DFT results

## diamond-cubic Ge (No. 227), substitutional As (As$_\text{Ge}$), at the measured lattice, charge +1, atom: Ge with 3 Ge at 2.45 to 2.46 Å and 1 As at 2.49 Å, 2.5 Å from the defect
r2SCAN meta-GGA results
Ge Bader charge q (ground state): 0.11 e
defect-induced change in the Bader charge on germanium: 0.11 e

## clean Si$_{0.5}$Ge$_{0.5}$(100)-p(2×2) with buckled dimers, surface Ge atom (bonded to 2 Si and Ge; level with the surface's top heavy atom; one of 2 alike)
r2SCAN on r2SCAN+rVV10 geometries results
remark: one random arrangement of the alloy
ground-state QTAIM charge of Ge: 0.02 e
q$_{Bader}$(Ge) with the core hole (hole charge included): -0.29 e

## argutite (GeO$_2$), H–vacancy complex (H$_\text{i}$–V$_\text{Ge}$), defect charge of -3
r2SCAN meta-GGA results
average Bader charge of 2 Ge atoms 3.0 Å from the defect center: 2.58 e
average Bader charge of 2 O atoms 3.0 Å from the defect center: -1.30 e
q$_{Bader}$(Ge) for one atom 3.2 Å from the defect center: 2.56 e
average Bader charge of 2 O atoms 3.2 Å from the defect center: -1.30 e
q$_{Bader}$(Ge) for one atom 3.3 Å from the defect center: 2.56 e
q$_{Bader}$(Ge) for one atom 3.7 Å from the defect center: 2.57 e